crystal & system & theory & work function [eV] \\
\hline
InSb2Te4 & sheet, two layers, turned 180°, Te over a deeper Te & r2SCAN+D3(BJ) & 4.62 \\
SnAsSe3 & atomically thin sheet, two layers, parallel, Se over a deeper Se & HSE06+D3(BJ) & 5.21 \\